Simulation summary

AlB2-type YB2, uniaxial [11-20] strain of +2%, laterally clamped by PBEsol => average nearest-neighbor distance 2.150 Å, d_min(B–first shell) 1.878 Å, distance from B to its farthest first-shell neighbor 1.924 Å